Calculated properties

At the HSE06 hybrid DFT level, rocksalt GaN (Fm-3m) (-2% biaxial strain parallel to (111)) shows a lowest zone-centre optic mode frequency (negative when imaginary) of 299.6 cm⁻¹.
At the SevenNet-0+D3(BJ) (machine-learned potential) level, ZnIn2ZrN4 (I-4) (in the ZnSc2ZrN4 lattice) shows a lowest zone-centre optic mode frequency (negative when imaginary) of 114.0 cm⁻¹.